Calculated properties

Sn_Ga in beta-gallium oxide in C2/m (ground-state configuration in each charge state) was studied in r2SCAN (remark: not checked against measurements), where its lowest principal value of the elastic dipole (positive if it expands the crystal) (charge +1, Fermi level at the valence band top) equals 5.8 eV, its middle principal value of the elastic dipole (positive if it expands the crystal) (charge +1, Fermi level at the valence band top) equals 7.6 eV and its highest principal value of the elastic dipole (positive if it expands the crystal) (charge +1, Fermi level at the valence band top) equals 8.4 eV. An In atom (bonded to 6 O; 2.55 Å from the defect) at interstitial H (charge -1; as a hydroxyl; nearest metals Zn at 2.4 Å, Zn at 2.5 Å, In at 2.6 Å, In at 2.6 Å and In at 2.8 Å) in amorphous InZnO_x (In/Zn = 1/2) was studied in LAK on r2SCAN geometries (remark: such values missed their lab check, which had only other elements; a learned potential made the glass; it may ionize in a larger cell; metals trap two of the electrons, and in HSE06 such forms are almost never as stable as charge +1; includes a lasting rearrangement of the glass), where its quadrupole coupling C_Q of ¹¹⁵In equals -137 MHz. Within rev-vdW-DF2, atomic O on the ferromagnetic Co(0001) surface (2.1 O/nm², most stable site) is found to have a height of O above the clean surface's top atoms of 1.19 Å, a distance from O to the nearest Co of 1.85 Å, a Bader charge of O of -0.88 e and a change in the slab's magnetic moment of 0.1 μB. Hᵢ in tetragonal germanium dioxide (Cs-symmetric defect, net charge +1) was studied in RPBE at r2SCAN's lattice, where its bond length H-O (at the defect) equals 1.000 Å and its distance H···O (to the nearest acceptor that the defect's H faces) equals 1.853 Å. Within RPBE, S-doped Σ9 (114)[11̄0] symmetric tilt grain boundary of fcc Ir (1.25 nm² per solute atom) (remark: only its sign in r2SCAN was checked against measurements; the parted cell's thin grains changed as it relaxed) is found to have a Rice-Wang change in the work of separation per solute atom (negative if embrittling) (solute at its most stable site on either fracture surface) of -3.36 eV. An O atom (bonded to 1 In, 2 Ga and 1 Zn; 3.79 Å from the defect) at interstitial H (charge -1; as H on metal; nearest metals Zn at 1.7 Å, Ga at 1.7 Å, Zn at 2.7 Å, Ga at 3.2 Å and Ga at 3.2 Å) in amorphous InGaZnO4 was studied in LAK on r2SCAN geometries (remark: such values missed their lab check; a learned potential made the glass; usually not the lowest form at this charge), where its quadrupole coupling C_Q of ¹⁷O equals 2.80 MHz. The reaction P-O + NH3 → P-NH2 + H-O of one molecule with one P-O bond in Si₂₈B₆P₄O₇₅ model of BPSG with three B and two P for every 14 Si (single representative site, bond length 1.57 Å, bond angle 138° at the leaving O, nearest neighbors 4 O for the attacked P and 1 P and 1 Si for the leaving O) was studied in r2SCAN+rVV10 (remark: this method missed its lab check on reaction energies; the glass is a bond-switching model), where its free energy of reaction (each gas at 1 bar, 25 °C) equals 0.84 eV, its free energy of reaction (each gas at 1 bar, 400 °C) equals 1.49 eV and its free energy of reaction (each gas at 1 bar, 900 °C) equals 2.31 eV. Within harmonic transition-state theory on r2SCAN+rVV10//rev-vdW-DF2, dissociation of adsorbed AlH₂ into AlH* and H* on Al-terminated θ-CuAl₂(001) (remark: the same calculation in rev-vdW-DF2 missed its lab check on barriers; the saddle is mainly another motion than the bond's breaking) is found to have a log10 of the forward rate constant in s⁻¹ (200 °C) of 8.3, a log10 of the forward rate constant in s⁻¹ (300 °C) of 9.2, a log10 of the forward rate constant in s⁻¹ (400 °C) of 9.8 and a log10 of the backward rate constant in s⁻¹ (300 °C, per site at unit coverages) of 11.1. Within HISS, O-vacancy defect near the interface of an amorphous Al₂O₃ film on amorphous InGaZn₄O₇ (5.1 Å into the amorphous Al2O3 from interface 2, total charge +1, reaction: H in the O vacancy → the vacancy + H on a nearby anion) (remark: one path at one site in one model; may include a change elsewhere in the stack; not checked against measurements) is found to have a forward barrier of 2.78 eV, a reverse barrier of 1.08 eV and a reaction energy (final less initial state) of 1.70 eV. the reaction SiH₂N(CH₃)₂* → N(CH₃)₂* + SiH₂* on Ni-terminated δ-Ni₂Si(100) (axes b < a < c) was studied in RPBE//rev-vdW-DF2 (remark: not checked against measurements), where its reaction energy (each species adsorbed separately) equals 0.77 eV. Within r2SCAN, the Hᵢ–Oᵢ pair in sapphire (alumina) (charge +1, C1 symmetry, local vibrational mode: the highest of 4, mainly a stretch of O-H) (remark: rough, as the stretch pulls hard on its neighbours) is found to have an isotope shift of the harmonic wavenumber (D in place of the defect's H) of -577.9 cm-1, a harmonic H/D wavenumber ratio (D in place of the defect's H) of 1.355 and an isotope shift of the harmonic wavenumber (¹⁸O in place of ¹⁶O at an O 1.05 Å from the defect's H) of -8.8 cm-1. OH⁺ formation from gas-phase HOI (e⁻ + HOI → OH⁺ + I + 2e⁻) was studied in PBE0-D3(BJ)//ωB97X-D3(BJ) (remark: not checked against measurements), where its thermochemical threshold energy at 0 K equals 14.90 eV. Within RPBE ΔSCF on r2SCAN+rVV10 geometries, a C atom (bonded to 2 H, C and Zn, and to Mo of the surface) of intact adsorbed ZnEt2 on (110) surface of molybdenum with a 2×1 superstructure of oxygen in threefold hollows at half-monolayer coverage (coverage 0.89 × 10¹⁴ cm⁻²) (remark: its lab check passed, but had no case like this; at best metastable, as a reacted form is lower) is found to have a core-level C 1s binding energy (from the Fermi level, calibrated to one measured line) of 283.37 eV. the gas-phase reaction Si(CH3)3(N(C(CH3)(NCH3))(CH3)) → Si(CH3)3(N(C(CH3)(N))(CH3)) + CH3 was studied in r2SCAN+rVV10//PBE0-D3(BJ), where its reaction enthalpy at 298 K equals 290.7 kJ/mol. An added P atom (bonded to 3 Si at 2.24 to 2.30 Å; 0.8 Å into the Si from the interface) at a Si dangling bond (backed by three Si, a centre of the Pb family) with P in place of the Si (charge 0; 0.8 Å into the Si from the interface) in a stack of SiO2 on Si(001) (model 3) was studied in HSE06 ΔSCF (remark: atoms' shifts narrowly missed their lab check; one small model of the interface), where its core-level P 2p3/2 binding energy (from the valence band maximum of Si, calibrated to one measured line) equals 128.32 eV. Within HSE06, a Ge dangling bond (backed by two O and one Ge) near the interface of GeO2 on Ge(001) (model 2) (1.1 Å into the amorphous GeO2 from interface 1, total charge +1, reaction: Ge-H + H on an anion → bare Ge + H2) (remark: one path at one site in one model; the bonds that change differ from those named; not checked against measurements) is found to have a forward barrier of 1.53 eV, a reverse barrier of 0.56 eV and a reaction energy (final less initial state) of 0.97 eV.